Computed values

crystal & symmetry & theory & result & experimental value \\
\hline
ScMnSi & P-62m & DFT (r2SCAN) & theoretical density 4.30 g/cm^3; formation energy with respect to competing phases 8 meV atom⁻¹; energy of cohesion 4.65 eV/atom; density of states at the Fermi level 0.56 per eV per atom & density 4.44 g/cm³ (Fe2P type, X-ray density, X-ray diffraction) \\
BaAu2P4 & C222 & DFT (r2SCAN) & theoretical density 6.16 g/cm^3; energy of cohesion 3.73 eV/atom & - \\
LaNi2Al3 & P6/mmm & DFT (r2SCAN) & theoretical density 5.55 g/cm^3; formation energy with respect to competing phases 61 meV atom⁻¹; energy of cohesion 4.60 eV/atom; density of states at the Fermi level 0.60 per eV per atom & - \\
RbAg6Sb3 & Cm & DFT (PBEsol) & theoretical density 6.91 g/cm^3; density of states at the Fermi level 0.31 per eV per atom & - \\